hcp Ru(0001) with one adsorbed Ru atom per cell, 101 Å² surface cell by r2SCAN meta-GGA (remark: not checked against measurements) => fraction of reflected electrons with conserved in-plane wavevector 0.61, share of reflected electrons that change band 0.34
fcc Ir(100) roughened by 0.5 monolayer of its own atoms on random lattice sites, mean of 2 samples, 118 Å² surface cell by r2SCAN meta-GGA (remark: not checked against measurements) => fraction of reflected electrons with conserved in-plane wavevector 0.28, share of reflected electrons that change band 0.47